First-principles data

| formula | space group | theory | remark | formation energy [eV per atom] | experiment |
|---|---|---|---|---|---|
| MoGeSi | P4/nmm | vdW-DF3-opt2 | doubtful: it includes the strain energy of another functional's geometry | -0.33 | - |
| Cr4Ga | I4/m | DFT (PBEsol) | - | -0.02 | - |
| Mo2C | Pnnm | BEEF-vdW | doubtful: it includes the strain energy of another functional's geometry | -0.16 | Mo2C (β, hexagonal, P63/mmc): formation enthalpy = -46 kJ/mol (298 K) |
| NbW2Pt2Si6 | Cm | HSE06 hybrid DFT | - | -0.31 | - |
| CaYLuO4 | Cmc2_1 | DFT (PBEsol) | - | -3.44 | - |
| Ni6Zn2Ge | P-62m | r2SCAN meta-GGA | - | -0.12 | - |
| TlInB2O6 | R-3 | MACE-MPA-0 (machine-learned potential) | - | -1.96 | - |
| Mg3V2O8 | R-3m | r2SCAN meta-GGA | - | -2.73 | - |
| Zr2MoGe2 | P4/mbm | DFT (PBEsol) | - | -0.75 | - |
| Ca3VN3 | Cmcm | r2SCAN meta-GGA | - | -1.27 | - |
| Cr2Se2ClI | Pmm2 | DFT-LDA | doubtful: it includes the strain energy of another functional's geometry | -0.69 | - |
| GeBi2Se4 | R3m | DFT-LDA | - | -0.30 | - |
| BaSr2Te2S | C2/c | GAM | - | -1.51 | - |
| AuAlClBr3 | P1 | rVV10 | - | -1.04 | - |
| Zr5TiTa2N2 | I4/mmm | HSE06 hybrid DFT | - | -0.71 | - |
| NaGaSi | P6_3/mmc | DFT (PBEsol) | - | -0.06 | - |